With DFT-PBEsol, we obtain for Bi1 Ge2 Sb1 Te5 [No. 8] a lowest optical phonon at the zone centre (negative if imaginary) of -43.21 cm⁻¹. Calculations on Ba1 Be1 Ca1 Sb2 [No. 36] (-0.8% equibiaxial strain in (100)) with PET-OMat-S (machine-learned potential) yield a volume of 30 Å³/atom. Calculations on Cr4 V1 Zr1 [No. 216] with HSE03 yield a bulk modulus of 230 GPa. With r2SCAN+rVV10, we obtain for Hf1 Nb1 Te6 Zr1 [No. 156] a volume of 29 Å³/atom. With DFT (LDA), we obtain for SiSn [P-6m2] (+1.6% biaxial strain in the (0001) plane) a volume of 27 Å³/atom. Calculations on HfNbV2N4 [P3m1] with DFT-HSE06 (remark: doubtful: it includes the strain energy of another functional's geometry) yield a formation energy of -1.2 eV/atom. Calculations on IrCoNi2Si2 [P4mm] with DFT-r2SCAN yield a density of states within about 0.2 eV of the Fermi level of 0.620 states/eV per atom, a spin polarisation near the Fermi level of -65.71 % and a largest spin moment on one atom of 1.357 μB. With DFT-PBEsol, we obtain for SrCaCoAl [Cm] a volume of 28 Å³/atom. Calculations on Ge1 Hf3 Si1 Zr1 [No. 5] with rev-vdW-DF2 yield a formation energy of -0.7 eV/atom. Calculations on Cs1 Ga1 H2 [No. 63] with DFT-r2SCAN yield a calculated smallest direct gap of 1.247 eV. With DFT-PBEsol, we obtain for AcAg2BSe2S2 [C2] a volume of 21 Å³/atom. Calculations on Ge2 S3 Se1 [No. 6] (+1% equibiaxial strain in (100)) with rVV10 yield a volume of 21 Å³/atom. With DFT-r2SCAN, we obtain for As1 Mg1 P1 Si1 [No. 24] (remark: without LO-TO splitting) a highest zone-center phonon frequency of 464 cm-1. With DFT-r2SCAN, we obtain for Si1 V5 [No. 65] (at 1.5 gigapascals) a longest distance from V to its first shell of neighbours of 3.114 Å and a change in volume of -0.736 %. With r2SCAN+D3(BJ), we obtain for Br1 Na1 O6 Ra2 [No. 225] (at the lattice parameters of NaRa2O6I) (remark: doubtful) a static dielectric constant of 13. Calculations on CuRh4Ti5 [P4/mmm] with DFT-PBEsol (remark: doubtful: the cell is unstable against strain in DFT) yield an elastic constant C11 of 184.4 GPa, an elastic constant C12 of 214.6 GPa, an elastic constant C13 of 178.8 GPa, an elastic constant C33 of 220.9 GPa and an elastic constant C44 of 64.67 GPa.